* BaO3Sr2 (space group #164), Ag-on-Sr substitution: r2SCAN, against HSE06's band edges defect's acceptor level, above the valence-band top 1.56 eV, defect's deepest level, from the nearer band edge 1.56 eV